Calculated properties

Ti8PtSn2 [C2/m] by r2SCAN => occupation n_3d per Ti atom 2.9, DOS-weighted average of E − E$_F$ over occupied Ti 3d states -1.39 eV, occupation n_5d per Pt atom 8.9, DOS-weighted average of E − E$_F$ over occupied Pt 5d states -4.29 eV, occupation n_5s per Sn atom 1.4, DOS-weighted average of E − E$_F$ over occupied Sn 5s states -8.29 eV
yttrium scandium zinc carbide (Y$_2$ScZnC) [No. 123] by r2SCAN => occupation n_2p per C atom 3.5, DOS-weighted average of E − E$_F$ over occupied C 2p states -1.98 eV
Y2CuAg [Fm-3m] by r2SCAN => occupation n_4d per Y atom 2.2, DOS-weighted average of E − E$_F$ over occupied Y 4d states -1.88 eV, occupation n_3d per Cu atom 9.7, DOS-weighted average of E − E$_F$ over occupied Cu 3d states -3.00 eV, occupation n_4d per Ag atom 9.7, DOS-weighted average of E − E$_F$ over occupied Ag 4d states -5.41 eV
C$_{18}$H$_{20}$O [No. 2] by r²SCAN+rVV10 => occupation n_2p per C atom 2.9, band center ε_2p − E$_{VBM}$ of occupied C states -4.79 eV, occupation n_1s per H atom 0.7, band center ε_1s − E$_{VBM}$ of occupied H states -5.46 eV, occupation n_2p per O atom 4.2, band center ε_2p − E$_{VBM}$ of occupied O states -4.72 eV
MnRh$_6$Sn intermetallic [No. 123] by r2SCAN => occupation n_3d per Mn atom 5.5, DOS-weighted average of E − E$_F$ over occupied Mn 3d states -2.82 eV, occupation n_4d per Rh atom 8.3, DOS-weighted average of E − E$_F$ over occupied Rh 4d states -2.67 eV, occupation n_5s per Sn atom 1.3, DOS-weighted average of E − E$_F$ over occupied Sn 5s states -8.59 eV
Nb$_4$AgRbP$_2$S$_{20}$ [No. 1] by r²SCAN+rVV10 => occupation n_4p per Rb atom 6.0, band center ε_4p − E$_{VBM}$ of occupied Rb states -11.39 eV, occupation n_4d per Ag atom 9.8, band center ε_4d − E$_{VBM}$ of occupied Ag states -3.26 eV, occupation n_4d per Nb atom 4.0, occupation n_3p per P atom 2.8
Sc$_2$ZrGa$_9$ intermetallic [No. 123] by r2SCAN => occupation n_4p per Ga atom 2.0, DOS-weighted average of E − E$_F$ over occupied Ga 4p states -3.98 eV
C$_{10}$H$_{13}$ClN$_2$O$_4$S [No. 12] by r²SCAN+rVV10 => occupation n_2p per C atom 2.7, band center ε_2p − E$_{VBM}$ of occupied C states -5.10 eV, occupation n_1s per H atom 0.6, band center ε_1s − E$_{VBM}$ of occupied H states -5.50 eV, occupation n_2p per O atom 4.7, band center ε_2p − E$_{VBM}$ of occupied O states -4.10 eV